Calculated properties

1. gadolinium tungsten oxide (Gd$_{2}$W$_{3}$O$_{12}$) (space group #198): r2SCAN shear modulus 15 GPa, Young's modulus 39 GPa
2. La7Mg2N8 (space group R-3m): r2SCAN, with independent particles film's extinction coefficient k at 193 nm 1.32, film's refractive index n at 193 nm 2.32